First-principles data

rhombohedral Y2BiTe [R-3m, rhombohedral] by r2SCAN+rVV10 => formation energy -1.37 eV/atom
rhombohedral RaPb(BO3)2 [R-3, rhombohedral] by r²SCAN => ⟨q_Bader⟩(Ra) 1.73 e, ⟨q_Bader⟩(Pb) 2.27 e, ⟨q_Bader⟩(B) 2.41 e, ⟨q_Bader⟩(O) -1.47 e
monoclinic RbYCuCl5 [C2/c, monoclinic] by HSE06 => calculated minimum direct band gap 3.90 eV, calculated energy gap including spin-orbit interaction 3.86 eV
monoclinic K1.5Na0.5SeO4 by r²SCAN => E(VB) − E(VB−1) 0.00 eV
tetragonal Ce2BiN [P4/nmm, tetragonal] by r2SCAN+rVV10 => electric field gradient Vzz at Bi 5.82 ×10²¹ V/m², asymmetry parameter η of the Bi EFG tensor 0.18, Bi quadrupolar coupling magnitude 59.4 MHz, highest nuclear quadrupole resonance frequency of bismuth 9.87 MHz, electric field gradient Vzz at N -0.95 ×10²¹ V/m², asymmetry parameter η of the N EFG tensor 0.20
Ir4Zn3Ga [I4/mmm] by r²SCAN => volume per atom 13.6 Å³/atom
triclinic C21H13CdNO4 [P-1, triclinic] by r2SCAN+rVV10 => calculated band gap 2.90 eV
rhombohedral Mg2CrV3O8 [R-3, rhombohedral] by r2SCAN+U shifted to the HSE06 gap => E_onset (direct absorption, α = 1/μm) 2.95 eV, calculated absorption edge offset above Eg 0.18 eV, E_onset (direct absorption, α = 10/μm) 3.02 eV, absorption coefficient at 589 nm from direct transitions 0.00 per μm, ideal solar conversion efficiency of a 0.5 micron thick PV cell without phonon-assisted absorption 4.9 %